DFT results

Q: What does BEEF-vdW give for α-CF4 (C2/c)?
A: The softest optical mode frequency at q = 0 (negative if unstable) is 43.11 1/cm.